Computed values

formula	space group	system	theory	result
GeSiN2O	Cc	(010) surface, 11.4 Å film	DFT (PBE)	EA 4.24 eV
GaAl2As3	Imm2	(010) surface, 18.3 Å film	DFT (PBE)	IP 5.14 eV
ordered Al₀.₇₅Ga₀.₂₅Te	No. 121	-	HSE06 hybrid DFT	theoretical energy gap 0.00 eV
Na2Li2TeSe	R3m	(11-20) surface, 7.1 Å film	HSE06@PBE	IP 5.14 eV